Formula  Space group  System  Method  Remark  Result
Mg3HgSe4  I-42m  (103) surface  r²SCAN+rVV10  -  surface energy 0.65 J/m2
Y$_{3}$DyS$_{6}$  P2$_{1}$/m  -  hybrid DFT (HSE06)  4f levels left out  calculated least direct gap 1.94 eV; calculated band gap with spin-orbit coupling 1.93 eV